BaSb₂As₂O₁₁ in R3̄m
functional: DFT-PBEsol
remark: doubtful
mean electronic dielectric constant ε∞: 3.672
directionally averaged long-wavelength refractive index: 1.916

Na₂YBiO₄ in P2/m
functional: evGW0@PBEsol
calculated bandgap energy: 3.43 eV

Hf₂TiV₃In₂C₂ in Fmmm
functional: DFT-PBEsol
bulk modulus K: 174 GPa

27R-SiC, uniaxial strain ∥ [11̄00]: -1.5%
functional: mBJ
calculated Eg (direct): 4.152 eV
experiment: unstrained SiC (3C, F-43m): smallest direct gap 6.0 eV (298 K)

CaBi₂S₄ in R3̄m
functional: rVV10
min. optical phonon freq. at Γ (imag. as negative): 30.89 cm^-1

CaRh₂TlSn in I4mm, at 5 gigapascals
functional: DFT-PBEsol
remark: without LO-TO splitting
highest optical phonon frequency at Γ: 250 cm^-1

TiSiO₄ in I4̄m2
functional: MACE-MPA-0 (machine-learned potential)
formation energy per atom: -2.93 eV per atom

Bi₂O₂S in Fmmm
functional: DFT-PBEsol
remark: doubtful: it relaxed to a cell whose proportions differ from the given one's by over 8%
atomic volume: 17.4 Å³/atom

InSnSb in P6₃mc, uniaxial strain ∥ [0001]: -2.4%
functional: r2SCAN+D3(BJ)
strain energy per atom: 2.008 meV per atom
uniaxial stress (tension positive): -0.976 GPa

AgIn₃As₂Te₂ in P4̄m2
functional: DFT-PBEsol
elastic constant C44: 24.08 GPa
Poisson's ratio (Hill): 0.335
vL (polycrystal): 3.572 km s⁻¹
transverse wave speed cT in a polycrystalline solid: 1.778 km s⁻¹
Debye temperature from elastic constants: 190.0 K

Cu₃Sn₂Pb in R32
functional: HSE12
atomic volume: 19.6 Å³/atom

MoNbAl₂ in P4/mmm
functional: PET-OMat-S (machine-learned potential)
min. optical phonon freq. at Γ (imag. as negative): 184.7 cm^-1